Calculated properties

We ran PBEsol on a La2Tm3Ru2(10-1) slab in #15 and found that its E_surf is 1.1 J m-2.

We ran r2SCAN+U+rVV10 on a chromium(III) oxychloride(001) slab in #59 and found that its E_surf is 0.1 J m-2.

We ran r2SCAN+rVV10 on a MgV2O6·2H2O(001) slab in #12 and found that its E_surf is 0.7 J m-2.

When the (11-1) surface of NiPtGeSi in P21/m (no spin) is calculated with r²SCAN, the E_surf is 1.3 J m-2.